First-principles data

monoclinic Mg₂CaI₆ in C2/m, monoclinic by LDA -> conduction-band effective mass 0.30 m_e
orthorhombic Cu₃AgO₂ in Cmce, orthorhombic by PBEsol+U+D3 -> conduction-band effective mass 1.41 m_e